{"compound": "TaW3S7Se", "space_group": "No. 6", "system": "substitutional Cl on the S site (site 5 of 7), 1-in-28 replacement", "method": "r2SCAN+D3(BJ)", "density of states within about 0.4 eV of the Fermi level [states/eV per atom]": 0.188}
{"compound": "CrMn2Pt", "space_group": "P4/mmm", "system": "Cu substituting for Mn, 12.5% Cu", "method": "DFT-PBEsol", "remark": "doubtful", "density of states within about 0.4 eV of the Fermi level [states/eV per atom]": 0.729, "spin polarisation near the Fermi level [%]": -31.67, "net spin moment of the cell [μB]": 9.743, "largest spin moment on one atom [μB]": 2.892}
{"compound": "(1 0 0)-oriented Cs2PdH4 surface", "space_group": "No. 136", "system": "12.2 Å thick film", "method": "DFT-HSE06", "calculated band gap [eV]": 3.97}
{"compound": "(1 1 0)-oriented Sr5CaZn4 surface", "space_group": "No. 123", "system": "5.4 Å thick film", "method": "DFT-HSE06", "work function [eV]": 2.63}
{"compound": "CdAt2", "space_group": "No. 166", "method": "DFT (LDA)", "energy of formation [eV per atom]": -0.61}
{"compound": "Rh2ZnIn2", "space_group": "No. 127", "system": "neutral Zn-on-In antisite, 30-atom supercell, referenced to the pure elements", "method": "DFT-PBEsol", "defect formation energy [eV]": 0.26}
{"compound": "Fe3Ni3Pt8In2", "space_group": "No. 42", "method": "DFT-HSE06", "net moment [μB per atom]": 0.95}
{"compound": "FeCo2PdB4", "space_group": "No. 2", "method": "PET-OMat-S (machine-learned potential)", "volume [Å³ per atom]": 8.5}
{"compound": "Ag7Cu", "space_group": "No. 139", "system": "neutral Cu vacancy, 32 atoms/cell", "method": "DFT-PBEsol", "density of states within about 0.4 eV of the Fermi level [states/eV per atom]": 0.280}
{"compound": "(1 0 0)-oriented LaSeCl surface", "space_group": "No. 62", "system": "11.3 Å thick film", "method": "DFT-HSE06", "mean distance to the nearest neighbour [Å]": 2.969, "distance between the film's outermost nuclei [Å]": 10.34, "shortest distance between two atoms [Å]": 2.847}
{"compound": "(1 1 0)-oriented CaY2Cu surface", "space_group": "No. 123", "system": "7.4 Å thick film", "method": "DFT-r2SCAN", "mean distance to the nearest neighbour [Å]": 3.078, "distance between the film's outermost nuclei [Å]": 5.455, "shortest distance between two atoms [Å]": 2.814}
{"compound": "CuC3NH4I", "space_group": "No. 2", "system": "2D form, 1-layer slab", "method": "r2SCAN+D3(BJ)", "energy of formation [eV per atom]": -0.14}
{"compound": "V4Pt", "space_group": "No. 166", "method": "PET-MAD-S 1.6 (machine-learned potential)", "shear modulus (Hill average) [GPa]": 66.58, "Young's modulus (Hill average) [GPa]": 178.9, "elastic constant C11 [GPa]": 285.6, "elastic constant C12 [GPa]": 175.2, "elastic constant C13 [GPa]": 131.4, "elastic constant C33 [GPa]": 275.7}
{"compound": "AuAlSeS", "space_group": "No. 8", "method": "DFT-r2SCAN", "energy of formation [eV per atom]": -0.75}
{"compound": "Zr2Ta4Mo2SiGe3", "space_group": "No. 5", "method": "PET-OMAD-S (machine-learned potential)", "shear modulus (Hill average) [GPa]": 91.07, "Young's modulus (Hill average) [GPa]": 233.2, "highest zone-centre vibration of the computed cell [cm⁻¹]": 373.6, "energy of mixing from ZrTa2MoSi2 and ZrTa2MoGe2 in the Fmm2 structure [meV/atom]": 0.648, "Poisson's ratio (Hill average)": 0.281, "longitudinal speed of sound in a polycrystal [km/s]": 5.166}
{"compound": "Ga7P4As3", "space_group": "No. 8", "system": "neutral Ga vacancy (site 6 of 7), 42 atoms/cell", "method": "DFT-HSE06", "remark": "doubtful: the moment doesn't fit the electron count, so bands are partly filled on this k-mesh", "calculated widest gap near the Fermi level [eV]": 0.937, "calculated gap between filled and empty levels [eV]": 0.000, "net spin moment of the cell [μB]": 1.5, "largest spin moment on one atom [μB]": 0.340}
{"compound": "(1 0 0)-oriented Pd8GaTe2 surface", "space_group": "No. 2", "system": "8.1 Å thick film", "method": "DFT-HSE06", "remark": "doubtful: it includes the strain energy of another functional's geometry", "surface energy [J/m²]": 0.99}
{"compound": "Zn2PbSnTe4", "space_group": "P2/m", "method": "DFT-r2SCAN", "volume [Å³ per atom]": 28.2}
{"compound": "NbV3O10", "space_group": "No. 6", "method": "MACE-MPA-0+D3(BJ) (machine-learned potential)", "bulk modulus [GPa]": 80}
{"compound": "YTlGeBr6", "system": "(11-20) film, about 14 Å thick (on the ordered crystal's own axes)", "method": "HISS", "electron affinity [eV]": 2.83}
{"compound": "Ba2Au3Si", "space_group": "Pmm2", "system": "neutral C interstitial, 24-atom cell, from the pure elements", "method": "MS-PBEl", "remark": "doubtful: it includes the strain energy of another functional's geometry", "defect formation energy [eV]": 0.47}
{"compound": "(11-20)-oriented CsSnBi surface", "space_group": "No. 186", "system": "9.2 Å thick film", "method": "LAK", "electron affinity [eV]": 2.86}
{"compound": "Hf3ZrO8", "space_group": "Pm", "method": "DFT-HSE06", "calculated band gap [eV]": 4.57}
{"compound": "Cu3P2O8", "space_group": "R3", "system": "neutral P vacancy (site 1 of 2), 26-atom cell", "method": "PBE0", "remark": "not the ground state; doubtful", "calculated widest gap near the Fermi level [eV]": 2.664}